Computed values

- ordered Hf0.5Zr0.5O2 in Pc, monoclinic, -1.5% equibiaxial strain in (001): PET-MAD-S 1.6 (machine-learned potential) volume 11.0 Å³ per atom
- PbSrSn2O6 in Fm-3m, cubic: r2SCAN volume 13.5 Å³ per atom